Compound & System & Theory & Remark & Substrate workfunction (WF) before SAM deposition [eV] \\
\hline
pristine Al(111) & ordered monolayer of the alcohol C12H26O (R-OH → RO* + ½ H2, R = dodecyl), 4.15 molecules per nm², 2 per cell & r2SCAN+rVV10 on rev-vdW-DF2 geometries & not checked against measurements & 4.15 \\
pristine NiAl(110) & ordered monolayer of the thiol C6H5F9S (R-SH → RS* + ½ H2, R = 1H,1H,2H,2H-perfluorohexyl), 2.89 molecules per nm², 1 per cell & optB88-vdW on rev-vdW-DF2 geometries & not checked against measurements; noisy by about 0.05 eV & 4.89 \\
pristine Au(111) & ordered monolayer of the amine C6H7N (R-NH2 → RNH2*, R = phenyl), 3.92 molecules per nm², 2 per cell & BEEF-vdW on rev-vdW-DF2 geometries & not checked against measurements; without the herringbone reconstruction & 5.39 \\
pristine RuO$_{2}$(110) & ordered monolayer of the sulfonic acid C6H6O3S (R-SO3H → RSO3* + H*, R = phenyl, H* on a surface anion), 2.55 molecules per nm², 1 per cell & r2SCAN+rVV10 on rev-vdW-DF2 geometries & not checked against measurements; r2SCAN+rVV10's magnetism here may be an artefact & 5.60 \\